Task: estimate the PBE+D3(BJ) result for SbVSe4 (P-6m2) (+3% biaxial strain in the (11-20) plane, other dimensions held).
Answer: electronic DOS in a window of about ±0.2 eV centered on the Fermi energy 0.385 states/eV per atom, electron spin polarization in an energy window around EF -1.87 %, maximum site-projected spin moment 1.030 μ_B, E_strain 9.728 meV per atom and direction-averaged in-plane stress σip (positive for tension) 2.229 GPa

Q: What does HSE06@PBE give for a two-dimensional crystal of Bi₂Te₃ (biaxial strain ε∥ = +1%)?
A: The calculated energy gap is 1.26 eV.

Q: What does revTPSS give for Cd₂InO₂P (I4/mmm, no. 139) (remark: doubtful: it includes the strain energy of another functional's geometry)?
A: The ΔEf is -0.50 eV atom⁻¹.

Q: What does DFT-PBE give for CoRhAl2 (P4/mmm)?
A: The ρ is 7.114 g cm⁻³, the mean nearest-neighbor separation is 2.517 angstrom, the a-axis length is 2.939 angstrom, the lattice parameter c is 5.831 angstrom and the Rh-site bond length averaged over the 8 nearest neighbours is 2.583 angstrom.

Task: estimate the EAM (force field) result for CoNiPt₂ (Cmmm, no. 65) (under biaxial strain of +2% in the (010) plane).
Answer: atomic volume 12.8 Å³ per atom

Q: What does DFT-PBE give for L21 AlCo₂Cr (under biaxial strain of +1.5% in the (111) plane)?
A: The electronic DOS in a window of about ±0.2 eV centered on the Fermi energy is 0.940 states/eV per atom, the mean magnitude of the group velocity on the Fermi surface is 1.312 10⁵ m/s, the electron spin polarization in an energy window around EF is 99.29 % and the maximum site-projected spin moment is 1.476 μ_B.

Task: estimate the MACE-MPA-0 (machine-learned potential) result for MnSe (I4̄m2, no. 119) (under biaxial strain of -2% in the (110) plane) (remark: doubtful).
Answer: Γ-point frequency of the computational cell's topmost phonon branch 184.0 cm-1, E_strain 2.795 meV per atom and direction-averaged in-plane stress σip (positive for tension) -0.833 GPa

Q: What does PET-OMat-S (machine-learned potential) give for BCCe (I4mm, no. 107)?
A: The lowest zone-center optical phonon frequency (negative if imaginary) is 218.7 cm-1.

Q: What does DFT (LDA) give for KAsCO (R3m) (remark: without LO-TO splitting)?
A: The highest phonon wavenumber at q = 0 (without LO–TO splitting) is 1753 cm-1.

Task: estimate the DFT-PBE result for Hg₆S₃Se₂Te (P3m1, no. 156) (remark: doubtful).
Answer: atomic volume 29.9 Å³ per atom

Task: estimate the DFT-PBE result for a sheet of TiSSe (on the lattice of SnSSe) (remark: doubtful).
Answer: E_vac − E_CBM 5.57 eV

Task: estimate the HSE06@PBE result for beta-Ge₃N₄ (ε_[0001] = -1.6%, uniaxial).
Answer: calculated min. direct gap 3.296 eV